| compound | space group | case | method | remark | electron affinity [eV] |
|---|---|---|---|---|---|
| Ga2AlBAs4 | Cm | (010) surface, 9.6 Å film | r2SCAN | - | 4.32 |
| Sb2 Si1 Te4 | R-3m, no. 166 | two-dimensional (2D) nanosheet, 1 layer | LDA | - | 4.33 |
| Mn1 O6 Pb1 Te1 | P312, no. 149 | (11-20) facet, 7.7 Å film | HSE06 | not the ground state | 4.87 |
| Br1 Cl1 Zr1 | - | selenium at the chlorine position (SeCl) in a sheet, 12.5% Se | r2SCAN | doubtful | 4.23 |
| ordered CdS0.8Se0.2 | R-3m, no. 166 | (11-20) facet, 3.8 Å film | r²SCAN+D4 | - | 4.20 |
| I6 Li2 Te1 | - | two-dimensional (2D) nanosheet | PBEsol+D3 | - | 4.24 |
| ordered Cd0.2Zn0.8S0.6Se0.4 | I-4m2, no. 119 | (100) facet, 5.9 Å film | PBEsol | - | 3.83 |
| ordered Cd0.2Zn0.8S0.6Te0.4 | Imm2, no. 44 | (100) facet, 8.1 Å film | optPBE-vdW | - | 4.07 |
| diantimony tritelluride | P-3m1, no. 164 | two-dimensional (2D) nanosheet, 3 layers | r²SCAN+D4 | - | 4.23 |
| Ca2LaBiO6 | R-3 | (11-20) surface, 6.0 Å film | r²SCAN+D3(BJ)-ATM | - | 4.04 |
| Ca1 I6 Sr2 | - | sulfur at the iodine position (SI) (next to 2 Ca and 1 Sr) in a sheet, 1 in 18 | PBEsol | - | 5.44 |
| As1 Nd1 O1 Zn1 | P4/nmm, no. 129 | (100) facet, 4.0 Å film | EV93 | - | 3.75 |
| MgSbSe2Br | - | (110) film, about 11 Å thick (on the ordered crystal's own axes), with Cl for the outermost Br | HISS+SOC | - | 3.96 |
| strontium fluorotitanate | R-3m, no. 166 | (11-20) facet, 10.7 Å film | HISS | - | 4.38 |
| ordered Sn0.4Ge0.6Se0.2Te0.8 | Imm2, no. 44 | (100) facet, 8.4 Å film | PBEsol | - | 4.14 |
| Ba1 I4 | P-1, no. 2 | (100) facet, 23.0 Å film | PBEsol | - | 4.32 |